DFT results

1. hexagonal SnTaSe2 (space group P-6m2): r²SCAN mean density of states in a window of roughly ±0.4 eV centred on EF 0.381 states/eV per atom
2. tetragonal Hf4CN3(110) surface (space group P4/mmm), 9.1 Å slab: r²SCAN WF 2.22 eV
3. hexagonal close-packed magnesium, substitutional Ag atom, 1/36 substitution: r²SCAN+D3(BJ) mean density of states in a window of roughly ±0.4 eV centred on EF 0.350 states/eV per atom
4. monoclinic Au6RhZr2(001) surface (space group C2/m), 6.2 Å slab: HSE WF 4.85 eV
5. tetragonal FeNaP(100) surface (space group P4/nmm), 11.3 Å slab: r²SCAN (remark: doubtful) WF 3.61 eV
6. TiAuAl (space group P63/mmc), (11-20) surface, 6.6 Å film: HSE mean density of states in a window of roughly ±0.2 eV centred on EF 0.743 states/eV per atom
7. monoclinic silicon (Si) (space group C2/m), (010) slab, slab thickness 7.7 Å, H-passivated: GGA-PBEsol ionization potential (IP) 5.37 eV
8. trigonal LuLiSTe (space group P3m1), substitutional I on the Te site, 1/9 substitution: r²SCAN (remark: doubtful: the moment doesn't fit the electron count, so bands are partly filled on this k-mesh) theoretical widest band gap in the vicinity of the Fermi level 2.145 eV, theoretical energy gap between occupied and unoccupied states 0.000 eV
9. monoclinic GeSi11C2 (space group Cm), neutral Si-on-C antisite defect (site 2 of 2), 28-atom simulation cell: r²SCAN average outward relaxation of the first-neighbor shell around the defect 0.291 angstrom, largest host-atom relaxation distance 0.345 angstrom
10. tetragonal Al4CuRh3La2 (space group P-4m2), substitutional Mn on the Cu site, 1/4 substitution: GGA-PBEsol mean density of states in a window of roughly ±0.4 eV centred on EF 0.734 states/eV per atom, spin polarization near the Fermi level -4.00 %, cell spin magnetic moment 1.838 μB, largest single-site spin moment (m_max) 2.661 μB
11. θ-alumina(100) surface (space group C2/m), 22.9 Å slab: HSE06@PBE E_vac − E_CBM 1.89 eV; vs measured: Al2O3 (phase not stated): electron affinity = 1.35 eV
12. L-Mg2NF(001) surface, 5.0 Å slab: GGA-PBEsol theoretical Eg 1.42 eV
13. SrCa3Zn8 (space group P3m1), neutral H interstitial, 36-atom cell: r²SCAN+SOC mean density of states in a window of roughly ±0.4 eV centred on EF 0.413 states/eV per atom
14. monoclinic Sc5MgN6(010) surface (space group C2/m), 4.7 Å slab: r²SCAN surface energy σ 3.26 J/m²
15. monoclinic BaN3Cl (space group P2_1/m): HSE unit-cell parameter a 5.606 angstrom, b-axis length 4.529 angstrom, lattice parameter c 7.916 angstrom
16. LaCu2O4 (space group I41/a): PBEsol+DMFT (remark: doubtful: the cells may differ in a second way, such as a distortion that only some of them made, so their differences needn't come from the stated change) largest persistent d-electron local moment in the paramagnet 0.311 μB, largest instantaneous d-shell magnetic moment 0.864 μB